Computed values

Q: What does r²SCAN give for Mg2TaAlB8 (P6/mmm)?
A: The ΔEf is -0.35 eV/atom.

Task: estimate the r²SCAN result for Ta3V8Al (R3m).
Answer: lightness (L*) 82, a* -1, colour coordinate b* 0.00 and C* (CIELAB color) 1

Q: What does r²SCAN give for Cs2Ca3(SO4)4 (P21/c)?
A: The elastic tensor component C11 is 37.7 GPa, the elastic tensor component C12 is 18.4 GPa, the elastic tensor component C13 is 24.5 GPa, the elastic tensor component C22 is 56.6 GPa, the elastic tensor component C23 is 25.9 GPa and the elastic tensor component C33 is 94.0 GPa.

Q: What does r2SCAN+U give for KFeP2O7 (potassium iron(III) pyrophosphate) (P21/c)?
A: The hole effective mass at 17° from the c* axis is 4.0 m₀, the effective mass of holes in the b direction is 4.8 m₀ and the mh at 17° to [100] is 6.2 m₀.

Task: estimate the r2SCAN+rVV10 result for C18H20CuN2O10S2 (P-1).
Answer: mean Bader charge on nitrogen atoms -1.33 e, mean Bader charge on hydrogen atoms 0.16 e, mean Bader charge on copper atoms 1.15 e, mean Bader charge on carbon atoms 0.46 e, mean Bader charge on oxygen atoms -1.25 e and mean Bader charge on sulfur atoms 1.24 e

Task: estimate the r²SCAN result for Zr8Fe2Ni (C2/m).
Answer: resistivity–mean free path product along the worst axis 35.3 ×10⁻¹⁶ Ω m²

Task: estimate the r²SCAN result for KLiS2O7 (P-1).
Answer: electron effective mass 0.63 m₀

Task: estimate the r²SCAN result for Ba2Ag3Zn2 (C2/m).
Answer: bandwidth of hyperbolic dispersion 0.00 eV and ⟨ε2^inter⟩ (800–2500 nm) 34

Q: What does r2SCAN+rVV10 shifted to the HSE06 gap give for Rb2Pb2Te2Se (C2/m)?
A: The refractive index at 15° from [001] at a wavelength of 589 nm is 2.77, the refractive index along the b axis at 589 nm is 3.56 and the index of refraction at 589 nm along a principal axis tilted 45° from a is 3.72.

Task: estimate the r2SCAN+rVV10 result for C16H11N3 (P-1).
Answer: elastic tensor component C45 1.4 GPa, elastic tensor component C46 -0.1 GPa and elastic tensor component C56 1.3 GPa

Task: estimate the r²SCAN result for FeCo8 (I4/mmm).
Answer: bandwidth of hyperbolic dispersion 0.00 eV and ⟨ε2^inter⟩ (800–2500 nm) 28

Task: estimate the r²SCAN result for Ba4Ag3Zn (Pmm2).
Answer: imaginary part of the dielectric constant due to interband transitions at 0.5 eV 46, imaginary part of the dielectric constant due to interband transitions at 0.75 eV 38, imaginary part of the dielectric constant due to interband transitions at 1 eV 29, imaginary part of the dielectric constant due to interband transitions at 1.25 eV 24, imaginary part of the dielectric constant due to interband transitions at 1.5 eV 15 and imaginary part of the dielectric constant due to interband transitions at 2 eV 6.9